Simulation summary

Compound  Space group  Case  Functional  Remark  Directionally averaged hole effective mass (harmonic mean) [m₀]
Na2Be3S4  P-6m2  +2.4% biaxial strain in the (0001) plane, other dimensions held  rSCAN  doubtful  0.797
Sr2ZrSnO6  I4/m  -  mBJ  doubtful  2.634